Simulation summary

Fe2Ni3Cu in P4/mmm by DFT-PBEsol → E_form -0.03 eV per atom
LaAg8Zn4 in I4/mmm by r2SCAN+rVV10+SOC (remark: doubtful: it includes the strain energy of another functional's geometry) → E_form -0.15 eV per atom
GeSeTe in P21/m by optPBE-vdW (remark: doubtful: it includes the strain energy of another functional's geometry) → E_form -0.08 eV per atom
CaPtH4 in Immm by DFT (LDA) (remark: doubtful: it includes the strain energy of another functional's geometry) → E_form -0.61 eV per atom
InSb3S2Te4 in P1 by vdW-DF (remark: doubtful: it includes the strain energy of another functional's geometry) → E_form -0.20 eV per atom
MgHfZrPd in P4mm by DFT-HSE06 (remark: doubtful: it includes the strain energy of another functional's geometry) → E_form -0.47 eV per atom
ordered Cs0.5K0.5CdP in P-3m1 by PBEsol+D3(BJ) (remark: doubtful: it includes the strain energy of another functional's geometry) → E_form -0.31 eV per atom
ScZr3Cu4 in P4/mmm by DFT-r2SCAN → E_form -0.14 eV per atom